DFT results

Calculations on the (110) surface of Co₃Ga₂Al (P4/mmm, No. 123) (thickness t = 8.0 Å) with r2SCAN meta-GGA yield an E_surf of 1.91 J/m2.